Simulation summary

[PBE] Al4B4Sb5As3 [P3m1, no. 156], Si_{As} defect (next to 4 B), site fraction 1/9: lattice constant a = 3.883 Å, lattice constant c = 26.55 Å, mean distance from the doped site to its 4 nearest neighbours = 2.204 Å, change in volume per atom = -0.688 %
[PBEsol] 3C-SiC [F-43m, no. 216], N_{C} defect, 6.25% N doping: lattice constant a = 4.347 Å, mean distance from the doped site to its 4 nearest neighbours = 1.906 Å, change in volume per atom = -0.856 %
[PBEsol] NiFe [P-6m2]: lattice constant a = 2.476 Å, lattice constant c = 4.072 Å, density = 8.796 g/cm³, mean distance to the nearest neighbour = 2.476 Å, shortest distance between two atoms = 2.476 Å [experimental value: NiFe (tetrataenite, P4/mmm): density = 8.28 g/cm³]
[PBEsol] Ba3ZrHf2O9 [P4/mmm, no. 123], Nb_{Hf} defect, site fraction 1/4: lattice constant a = 4.151 Å, lattice constant c = 12.46 Å, mean distance from the doped site to its 6 nearest neighbours = 2.035 Å, change in volume per atom = -0.998 %
[r²SCAN] HfTi5N6 [P-1], Pb substituting for Ti (site 1 of 3), 1 in 15: lattice constant a = 3.081 Å, lattice constant b = 6.148 Å, lattice constant c = 6.886 Å, mean distance from the doped site to its 6 nearest neighbours = 2.351 Å, change in volume per atom = 4.075 %
[PBE] Si5C2Ge3 [Cm]: lattice constant a = 6.237 Å, lattice constant b = 3.602 Å, lattice constant c = 15.17 Å
[PBEsol] ordered Zr0.5Ti0.5O2 [C2/m, no. 12]: lattice constant a = 12.65 Å, lattice constant b = 3.854 Å, lattice constant c = 6.787 Å, density = 4.249 g/cm³, mean distance to the nearest neighbour = 1.909 Å, β of the conventional cell = 106.4 ° [experimental value: Zr0.5Ti0.5O2 (orthorhombic, Pbcn): density = 5.15 g/cm³ (theoretical density from unit cell)]
[PBE] Cu3Au-type Cu3Pt, Ga_{Cu} defect, site fraction 1/24: lattice constant a = 3.735 Å, mean distance from the doped site to its 12 nearest neighbours = 2.659 Å, change in volume per atom = 0.565 %